First-principles data

Formula; Symmetry; Functional; Calculated smallest direct gap [eV]
orthorhombic Zn2TlNaF6; Pmc21, No. 26; DFT-HSE06; 5.38